DFT results

LDA gives Nb₆V₄CrFe [C2/m] an electronic density of states near the Fermi level (within about 0.4 eV) of 1.224 states/eV per atom. GAM predicts that Pd₃O₄ [Cmmm] has an electronic density of states near the Fermi level (within about 0.4 eV) of 0.522 states/eV per atom. r2SCAN+rVV10 predicts that Zn4N [Pm-3m] has an electronic density of states near the Fermi level (within about 0.4 eV) of 0.299 states/eV per atom. HSE06 gives PbSi₅C₄Ge₂ [P3m1] an electronic density of states near the Fermi level (within about 0.4 eV) of 0.101 states/eV per atom. rMS-RPBEl predicts that ordered Zr₀.₅Ti₀.₅Ta₂Mo₃ [C2/m] (at 7.5 GPa) has an electronic density of states near the Fermi level (within about 0.4 eV) of 0.954 states/eV per atom. optPBE-vdW gives TiPt₄ [I4/m] an electronic density of states near the Fermi level (within about 0.4 eV) of 1.147 states/eV per atom. r2SCAN predicts that Ta₄Cu₃ [P6/mmm] has an electronic density of states near the Fermi level (within about 0.4 eV) of 0.774 states/eV per atom. vdW-DF3-opt1 gives Au₄Sn [I4̄2m] an electronic density of states near the Fermi level (within about 0.4 eV) of 0.271 states/eV per atom. r2SCAN gives Nb₆Cd₃Ag [Amm2] an electronic density of states near the Fermi level (within about 0.4 eV) of 0.593 states/eV per atom and a highest Γ-point phonon frequency of the simulation cell of 234.5 cm⁻¹. AM05 predicts that Ga2Al4N5P [P3m1] (+1.5% biaxial strain in the (11-20) plane) has an electronic density of states near the Fermi level (within about 0.4 eV) of 0.071 states/eV per atom. r2SCAN predicts that ZnSi [Pnma] has an electronic density of states near the Fermi level (within about 0.4 eV) of 0.225 states/eV per atom. rVV10 predicts that PdTa₂S₄Se₂ [C2/m] has an electronic density of states near the Fermi level (within about 0.4 eV) of 0.169 states/eV per atom.